| compound | space group | functional | remark | mixing energy relative to Mg2SiO4 and Mg2GeO4 in the Pnma structure [meV per atom] |
|---|---|---|---|---|
| monoclinic ordered Mg2Si0.75Ge0.25O4 | No. 6 | HSE | doubtful: it includes the strain energy of another functional's geometry | 2.457 |